HISS + transition-state theory with r²SCAN prefactors predicts that H interstitial in low-density amorphous InGaZnO4 (5.53 g/cm³) (168-atom model no. 6) (remark: a learned potential made the glass; the activation energy is too high, to judge by measurements) has a log D (base 10, D in cm²/s) for the +1 charge state at 100 °C of -20.6, a log D (base 10, D in cm²/s) for the +1 charge state at 200 °C of -16.8, a log D (base 10, D in cm²/s) for the +1 charge state at 300 °C of -14.4 and a log D (base 10, D in cm²/s) for the +1 charge state at 400 °C of -12.7.